Simulation summary

Task: estimate the SOGGA result for Al substituting for Zn in Hf2PdZnGe2 in Pmc21 (1 in 4).
Answer: substitution energy -0.2 eV

Task: estimate the HSE06 result for ScTi4Rh5 in P4/mmm.
Answer: density of states within about 0.2 eV of the Fermi energy 0.679 states/eV per atom

Q: What does HSE06 give for a neutral interstitial Cu atom in MgNa4Si2Se6 in C2 (26-atom simulation cell)?
A: The theoretical widest DOS gap near the Fermi level E_F is 2.770 eV and the theoretical occupied-unoccupied gap is 0.000 eV.
In experiments on undoped MgNa4Si2Se6 (monoclinic, C2), the band gap is 2.85 eV.

Task: estimate the HSE06 result for vanadium sulfide (V3S4) in C2/m (remark: not the ground state).
Answer: density of states within about 0.2 eV of the Fermi energy 0.106 states/eV per atom, spin polarization ratio near the Fermi energy 18.61 % and largest atomic spin magnetic moment 1.949 μB

Task: estimate the PBEsol result for a neutral vacancy on the Ta sublattice in zirconium titanium tantalum germanide (ZrTi2TaGe2) in P4mm (24-atom simulation cell).
Answer: density of states within about 0.4 eV of the Fermi energy 0.797 states/eV per atom

Q: What does r²SCAN give for Co replacing Cu in LaCu2Al3 intermetallic in P6/mmm (sublattice concentration 1/18)?
A: The substitution energy is 0.3 eV.

Q: What does PBEsol give for rubidium actinium yttrium selenide (Rb2AcYSe4) in P2/m?
A: The theoretical widest DOS gap near the Fermi level E_F is 2.002 eV and the theoretical occupied-unoccupied gap is 2.002 eV.

Q: What does vdW-DF3-opt1 give for the (001) surface of RhSb in Pnma (15.8 Å film)?
A: The theoretical bandgap is 0.0 eV.

Task: estimate the LDA result for Al replacing Si (site 4 of 4) in Sn3Si4Ge7 in Imm2 (sublattice concentration 1/8) (remark: doubtful: it includes the strain energy of another functional's geometry).
Answer: substitution energy 0.1 eV

Q: What does r²SCAN+rVV10 give for the (001) NaO2Cl surface in C2/c (11.4 Å thick layer)?
A: The specific surface energy is 0.3 J/m².

Task: estimate the r²SCAN+D3(BJ) result for magnesium cadmium zinc selenide (MgCdZnSe3) in P63mc.
Answer: directionally averaged hole effective mass (harmonic mean) 0.517 m0

Q: What does r²SCAN+SOC give for La3Ru2Cu4 intermetallic in C2/m?
A: The density of states within about 0.2 eV of the Fermi energy is 0.600 states/eV per atom.

Q: What does HSEsol give for the (001) MgRb2Cl2Br2 surface in I4/mmm (8.4 Å thick layer)?
A: The valence band maximum below the vacuum level is 6.9 eV.

Q: What does LDA give for a neutral H vacancy (1-fold site) in Sr2PtH4 in I4/mmm (35-atom cell)?
A: The net spin magnetization integrated over the cell is 1 μB and the largest atomic spin magnetic moment is 0.384 μB.

Q: What does PBEsol+SOC give for a (001) slab of Ga2Al intermetallic in P4/mmm (6.1 Å thick layer)?
A: The density of states within about 0.2 eV of the Fermi energy is 0.447 states/eV per atom.

Task: estimate the LDA+U+SOC result for the (11-20) NiSrTeO6 surface in P312 (5.0 Å thick layer).
Answer: valence band maximum below the vacuum level 7.5 eV

Task: estimate the PBEsol result for Cd replacing Mg in MgScIrPt intermetallic in P4mm (sublattice concentration 1/8).
Answer: density of states within about 0.4 eV of the Fermi energy 0.266 states/eV per atom

Task: estimate the r²SCAN+SOC result for Pb replacing Ga in Sr6RhGa2 intermetallic in P31m (sublattice concentration 1/6).
Answer: substitution energy -1.1 eV

Task: estimate the HSE06 result for the (100) surface of V2Pt3Pd in Cmmm (7.7 Å film).
Answer: electron work function 5.0 eV

Task: estimate the HSEsol result for the (001) surface of Ag4Zn in C2/m (9.0 Å film).
Answer: electron work function 4.1 eV

Q: What does HSE06 give for a (010) slab of niobium cobalt boride (NbCoB2) in Pnma (6.3 Å thick layer) (remark: doubtful: it includes the strain energy of another functional's geometry)?
A: The specific surface energy is 3.5 J/m².

Task: estimate the PBEsol result for As substituting for Ge (site 2 of 3) in Ti3Ta3Ge4 in C2 (1 in 12).
Answer: density of states within about 0.4 eV of the Fermi energy 0.390 states/eV per atom

Q: What does rMS-RPBEl give for neutral Sn on the Mg site (next to 12 Mg) in Mg14YSn intermetallic in P-6m2 (32-atom supercell, elemental reference states) (remark: doubtful: it includes the strain energy of another functional's geometry)?
A: The energy of formation is -0.4 eV.

Q: What does r²SCAN give for a (010)-oriented film of Mg3Ga2Al intermetallic (approximately 7 Å in thickness, {001}-oriented in the parent tetragonal frame, silver in place of the outermost magnesium) (remark: doubtful)?
A: The electron work function is 4.4 eV.

Q: What does r²SCAN give for a (101) slab of CuAl6 intermetallic in I4/mmm (8.4 Å thick layer)?
A: The electron work function is 3.9 eV.

Task: estimate the BEEF-vdW result for Ti replacing Ca in brownmillerite Al2Ca2O5 (sublattice concentration 1/8) (remark: doubtful: it includes the strain energy of another functional's geometry).
Answer: substitution energy 2.9 eV

Task: estimate the DD-r²SCANH result for Tl2CO3 in C2/m.
Answer: theoretical widest DOS gap near the Fermi level E_F 4.667 eV and theoretical occupied-unoccupied gap 4.667 eV

Q: What does TASK give for indium gallium selenide (In5Ga3Se8) in Pm?
A: The theoretical widest DOS gap near the Fermi level E_F is 1.557 eV and the theoretical occupied-unoccupied gap is 1.557 eV.

Task: estimate the N12 result for a (001) slab of tin germanide (SnGe2) in I41/amd (9.0 Å film with H-terminated surfaces) (remark: doubtful: it includes the strain energy of another functional's geometry).
Answer: surface energy referenced to the bulk and molecular H2 0.546 J/m²

Q: What does HSE03 give for the (100) surface of Rb4OBr2 in I4/mmm (10.8 Å film)?
A: The theoretical direct band gap is 1.551 eV.

Q: What does HSE06 give for TiAg4 intermetallic in Immm?
A: The theoretical bandgap is 0.0 eV.

Q: What does HSE03 give for Ni2LaSbN in Cmcm?
A: The average volume per atom is 16 A^3/atom.